Calculated properties

According to the study of a defect (r2SCAN, along one configuration coordinate), Cu on B's site in BaGa(BO3)F2 (P63/m) has a width of the defect's emission band at half its height, at 300 K of 0.69 eV and a defect's Huang-Rhys factor of 16.8.

At the r2SCAN level, AgMgGaTe3 (Cc, monoclinic) shows an electronic permittivity by r2SCAN of 7.71.